Simulation summary

Task: estimate the r2SCAN on r2SCAN+rVV10 geometries result for a C atom (in CO2; bonded to 2 O, and to N of the surface) of reacted CO2 (turned into CH2NO2 (with NH2 from the slab, on Hf)) on aminated m-HfO<sub>2</sub>(001) (3.8 μ-NH<sub>2</sub> nm⁻², 3.8 μ-OH nm⁻²) (at a coverage of 0.95/nm²) (remark: the surface is metastable, as it has a lower form; other products may be lower; less sure, as electrons probably drifted into a level that the hole pulls down).
Answer: net Bader charge of the core-ionized carbon atom, core-hole charge included 0.78 e and core-hole-induced increase in the adsorbate's Bader electron count (overestimates CT) 1.00

Q: What does r2SCAN on r2SCAN+rVV10 geometries give for a C atom (in C7H9O3Ru; bonded to H, 2 C and Ru; one of 2 alike) of the adsorbed product of the step O-Ru(EtCp)* + O3 → O-Ru(EtCpO3)* (earlier: Ru(EtCp)(dmpd) binds at O-H and loses dmpd as Hdmpd; dmpd = 2,4-dimethylpentadienyl) on α-cristobalite SiO2(101) with 4.9 single silanols per nm² (coverage 0.61 per nm²) (remark: the product may have lower forms)?
A: The ground-state Bader charge of C is -0.12 e, the net Bader charge of the core-ionized carbon atom, core-hole charge included is -1.16 e, the core-hole-induced increase in the adsorbate's Bader electron count (overestimates CT) is 0.19 and the spread of the C 1s initial-state shifts across like atoms (highest minus lowest) is 0.14 eV.